Simulation summary

| Formula | Space group | Method | Result |
|---|---|---|---|
| monoclinic La4NiPt | P2_1/m | r2SCAN meta-GGA | energy above hull (E_hull) 36 meV/atom; E_coh per atom 4.88 eV per atom; DOS at the Fermi level 0.89 per eV per atom; bare electronic specific heat coefficient γ 12.54 mJ/(mol K²); mass density 7.61 g cm⁻³; formation enthalpy with spin-orbit coupling -0.524 eV per atom |
| Ti3NbMn8 | P3m1 | r2SCAN meta-GGA | energy above hull (E_hull) 1 meV/atom |
| tetragonal Ba5Sn2Sb | I4/mcm | r2SCAN meta-GGA | energy above hull (E_hull) 12 meV/atom; E_coh per atom 3.34 eV per atom; mass density 5.04 g cm⁻³; formation enthalpy with spin-orbit coupling -0.937 eV per atom |
| La2CuCoO6 | P21/c | r2SCAN+U | energy above hull (E_hull) 4 meV/atom; mass density 7.04 g cm⁻³ |
| tetragonal Ba2Ir2GeSi | P4mm | r2SCAN+rVV10 | energy above hull (E_hull) 5 meV/atom; DOS at the Fermi level 0.47 per eV per atom; bare electronic specific heat coefficient γ 6.72 mJ/(mol K²) |
| rhombohedral TlIrF6 | R-3m | r2SCAN meta-GGA | energy above hull (E_hull) 7 meV/atom |
| triclinic V6O5F19 | P1 | r2SCAN+U+rVV10 | energy above hull (E_hull) 21 meV/atom |
| Ca5Ge2As | I4/mcm | r2SCAN meta-GGA | energy above hull (E_hull) 17 meV/atom; E_coh per atom 3.54 eV per atom; mass density 3.28 g cm⁻³ |
| In3Sn | Fm-3m | r2SCAN meta-GGA | energy above hull (E_hull) 89 meV/atom |
| triclinic Rb2KHg3F12 | P-1 | r2SCAN meta-GGA | energy above hull (E_hull) 22 meV/atom; E_coh per atom 2.70 eV per atom; mass density 5.03 g cm⁻³; formation enthalpy with spin-orbit coupling -1.915 eV per atom |
| monoclinic AcTcO4Br | C2/m | r2SCAN meta-GGA | energy above hull (E_hull) 22 meV/atom |
| monoclinic Tl4Te2Se5 | Cm | r2SCAN+rVV10 | energy above hull (E_hull) 60 meV/atom |
| monoclinic Ba4Pt2Zn3 | C2/m | r2SCAN meta-GGA | energy above hull (E_hull) 80 meV/atom; E_coh per atom 3.16 eV per atom; DOS at the Fermi level 0.62 per eV per atom; bare electronic specific heat coefficient γ 13.14 mJ/(mol K²); mass density 6.93 g cm⁻³ |
| hexagonal Sr3Ru(CN)3 | P6_3/m | r2SCAN meta-GGA | energy above hull (E_hull) 0.0 meV/atom; E_coh per atom 5.57 eV per atom |
| hexagonal Nb2Mn3Ni | P6_3/mmc | r2SCAN meta-GGA | energy above hull (E_hull) 31 meV/atom |
| tetragonal Ba5Si2As | I4/mcm | r2SCAN meta-GGA | energy above hull (E_hull) 22 meV/atom; E_coh per atom 3.52 eV per atom; DOS at the Fermi level 0.03 per eV per atom; bare electronic specific heat coefficient γ 0.56 mJ/(mol K²) |
| cubic SmRh | Pm-3m | r2SCAN meta-GGA | energy above hull (E_hull) 8 meV/atom |
| La20Fe8C12Te7 | Fm-3m | r2SCAN meta-GGA | energy above hull (E_hull) 0.0 meV/atom; E_coh per atom 5.53 eV per atom; mass density 6.29 g cm⁻³; formation enthalpy with spin-orbit coupling -0.777 eV per atom |
| hexagonal Tm3Co11B4 | P6/mmm | r2SCAN meta-GGA | energy above hull (E_hull) 26 meV/atom; DOS at the Fermi level 0.45 per eV per atom; bare electronic specific heat coefficient γ 19.1 mJ/(mol K²) |
| triclinic CoPdTe6 | P-1 | r2SCAN meta-GGA | energy above hull (E_hull) 92 meV/atom; E_coh per atom 2.90 eV per atom; DOS at the Fermi level 0.50 per eV per atom; bare electronic specific heat coefficient γ 9.44 mJ/(mol K²); mass density 7.47 g cm⁻³; formation enthalpy with spin-orbit coupling -0.098 eV per atom |
| monoclinic Cs2Na2USe4 | C2/m | r2SCAN+rVV10 | energy above hull (E_hull) 34 meV/atom |
| orthorhombic Sc6FeIr5 | Immm | r2SCAN meta-GGA | energy above hull (E_hull) 30 meV/atom; E_coh per atom 6.31 eV per atom; DOS at the Fermi level 0.21 per eV per atom; bare electronic specific heat coefficient γ 5.9 mJ/(mol K²); mass density 10.73 g cm⁻³; formation enthalpy with spin-orbit coupling -0.923 eV per atom |
| Sr5SbP2 | I4/mcm | r2SCAN+rVV10 | energy above hull (E_hull) 0.0 meV/atom; E_coh per atom 3.70 eV per atom; formation enthalpy with spin-orbit coupling -1.253 eV per atom |
| orthorhombic AgIn5 | Cmmm | r2SCAN meta-GGA | energy above hull (E_hull) 71 meV/atom |
| MgNiIrGa | F-43m | r2SCAN meta-GGA | energy above hull (E_hull) 35 meV/atom |
| trigonal Mg2HfPt3 | P-3m1 | r2SCAN meta-GGA | energy above hull (E_hull) 24 meV/atom |
| Sc4Bi3Se | Cmmm | r2SCAN+rVV10 | energy above hull (E_hull) 43 meV/atom |
| MgIn8Ga6 | R-3 | r2SCAN meta-GGA | energy above hull (E_hull) 93 meV/atom |
| VFeAl | I4mm | r2SCAN meta-GGA | energy above hull (E_hull) 97 meV/atom |
| tetragonal Ba4AsP | P4/mmm | r2SCAN+rVV10 | energy above hull (E_hull) 12 meV/atom; E_coh per atom 3.68 eV per atom; DOS at the Fermi level 0.45 per eV per atom; bare electronic specific heat coefficient γ 6.36 mJ/(mol K²); mass density 4.74 g cm⁻³ |
| tetragonal BaMg2IrGa | P4/mmm | r2SCAN meta-GGA | energy above hull (E_hull) 0.0 meV/atom; E_coh per atom 3.54 eV per atom; DOS at the Fermi level 0.26 per eV per atom; bare electronic specific heat coefficient γ 3.10 mJ/(mol K²); formation enthalpy with spin-orbit coupling -0.450 eV per atom |
| Na2FeO3 | C2/m | r2SCAN+U | energy above hull (E_hull) 23 meV/atom |